## m-ZrO₂, Zr-site Os (OsZr), net spin 2 μB at charge +2 and 3 μB at charge +1
HISS results
remark: a lower electronic state was found; the carrier changes its orbital on the way; such barriers missed their lab check, and real ones can be far lower
Marcus activation energy for electron capture by the defect in charge state +2: 1.28 eV

## GaN, interstitial F (Fᵢ), net spin 1 μB at charge 0 and 0 μB at charge -1
r2SCAN meta-GGA results
remark: one charge is never the lowest (negative U); from an extrapolated curve; such barriers missed their lab check, and real ones can be far lower
Marcus activation energy for electron capture by the defect in charge state 0: 0.09 eV
classical hole capture barrier at charge -1 from the configuration coordinate diagram: 0.31 eV
Marcus-theory energy barrier to hole capture, initial charge -1: 0.29 eV

## diamond-cubic Ge in Fd-3m, N on Ge's site next to Si on Ge's site, net spin 0 μB at charge +1 and 1 μB at charge 0
HISS results
remark: other motions may carry the capture; the carrier moves to other atoms on the way, and a lower barrier may exist; such barriers missed their lab check, and real ones can be far lower
Marcus activation energy for electron capture by the defect in charge state +1: 0.22 eV

## α-Al2O3 in R-3c, P on O's site, net spin 0 μB at charge +1 and 1 μB at charge 0
r2SCAN meta-GGA results
remark: a lower electronic state was found; other motions may carry the capture; such barriers missed their lab check, and real ones can be far lower
Marcus-theory energy barrier to hole capture, initial charge 0: 0.01 eV

## diamond cubic Si in Fd-3m, Cl on Si's site, net spin 1 μB at charge +2 and 0 μB at charge +1
HISS results
remark: the spin is unsure; may be a broken-symmetry spin state; other motions may carry the capture; the carrier moves to other atoms on the way, and a lower barrier may exist; such barriers missed their lab check, and real ones can be far lower
Marcus activation energy for electron capture by the defect in charge state +2: 1.50 eV

## AlN, Al-site vacancy adjacent to Al-site Y (VAl–YAl), net spin 2 μB at charge +1 and 3 μB at charge 0, in a metastable form at charge 0
r2SCAN meta-GGA results
remark: the same atoms are lower as another defect; a lower electronic state was found; such barriers missed their lab check, and real ones can be far lower
Marcus activation energy for electron capture by the defect in charge state +1: 0.23 eV
Marcus-theory energy barrier to hole capture, initial charge 0: 0.52 eV

## monoclinic HfO₂ in P2₁/c, monoclinic, O-site S (SO), on the O site with 3 Hf neighbours at a mean 2.08 Å, net spin 1 μB at charge +3 and 0 μB at charge +2
DD-r2SCAN results
remark: it has rearranged away from the named sites; one charge is never the lowest (negative U); the host also self-traps holes; such barriers missed their lab check, and real ones can be far lower
Marcus-theory energy barrier to hole capture, initial charge +2: 0.00 eV

## GaAs, Ga-site vacancy (VGa), net spin 1 μB at charge -2 and 0 μB at charge -3
HSE06 hybrid DFT results
remark: from an extrapolated curve; such barriers missed their lab check, and real ones can be far lower
Marcus activation energy for electron capture by the defect in charge state -2: 0.23 eV
classical hole capture barrier at charge -3 from the configuration coordinate diagram: 0.67 eV
Marcus-theory energy barrier to hole capture, initial charge -3: 0.34 eV

## α-quartz SiO2 in P3221, P on Si's site next to a vacancy of O, net spin 0 μB at charge +3 and 1 μB at charge +2, in a metastable form at charge +2
DD-r2SCAN results
remark: it has rearranged away from the named sites; the pair isn't bound at some charges; an unsure charge correction; other motions may carry the capture; the carrier changes its orbital on the way; such barriers missed their lab check, and real ones can be far lower
Marcus activation energy for electron capture by the defect in charge state +3: 1.16 eV

## 4H-SiC in P63mc, interstitial W, net spin 0 μB at charge +2 and 1 μB at charge +1
r2SCAN meta-GGA results
remark: such barriers missed their lab check, and real ones can be far lower
Marcus activation energy for electron capture by the defect in charge state +2: 1.01 eV
classical hole capture barrier at charge +1 from the configuration coordinate diagram: 0.26 eV
Marcus-theory energy barrier to hole capture, initial charge +1: 0.12 eV

## monoclinic Ga₂O₃, Ga-site Cr (CrGa), on the Ga site with 6 O neighbours at a mean 2.00 Å, net spin 1 μB at charge +2 and 2 μB at charge +1, in a metastable form at charge +2
r2SCAN meta-GGA results
remark: may be a broken-symmetry spin state; the carrier changes its orbital on the way; one charge would lose its carrier to a band; the host also self-traps holes; from an extrapolated curve; such barriers missed their lab check, and real ones can be far lower
Marcus-theory energy barrier to hole capture, initial charge +1: 0.31 eV

## cubic diamond (C), Cu substitutional (CuC), net spin 2 μB at charge +1 and 3 μB at charge 0
HSE06 hybrid DFT results
remark: the spin is unsure; such barriers missed their lab check, and real ones can be far lower
Marcus-theory energy barrier to hole capture, initial charge 0: 0.64 eV

## ordered Hf₀.₅Zr₀.₅O₂ in Pc, monoclinic, O-site vacancy (VO), on the O site with 2 Hf + 1 Zr neighbours at a mean 2.11 Å, net spin 0 μB at charge +2 and 1 μB at charge +1
HSE06 hybrid DFT results
remark: such barriers missed their lab check, and real ones can be far lower
Marcus activation energy for electron capture by the defect in charge state +2: 0.10 eV

## β-Si3N4 in P63/m, Fe on Si's site, net spin 4 μB at charge 0 and 5 μB at charge -1
HISS results
remark: the spin is unsure; may be a broken-symmetry spin state; such barriers missed their lab check, and real ones can be far lower
Marcus-theory energy barrier to hole capture, initial charge -1: 0.03 eV

## zinc-blende SiGe in F-43m, Co on Si's site, an ordered alloy, net spin 1 μB at charge 0 and 2 μB at charge -1
HSE06 hybrid DFT results
remark: may be a broken-symmetry spin state; the carrier changes its orbital on the way; such barriers missed their lab check, and real ones can be far lower
Marcus activation energy for electron capture by the defect in charge state 0: 1.69 eV
Marcus-theory energy barrier to hole capture, initial charge -1: 0.21 eV

## bixbyite In₂O₃ in Ia3̄, cubic, interstitial H adjacent to an O-site vacancy (Hᵢ–V_O), net spin 1 μB at charge +2 and 0 μB at charge +1, in a metastable form at charge +2
HISS results
remark: one charge is never the lowest (negative U); the pair isn't bound at some charges; one vibration describes it poorly; from an extrapolated curve; such barriers missed their lab check, and real ones can be far lower
Marcus activation energy for electron capture by the defect in charge state +2: 0.04 eV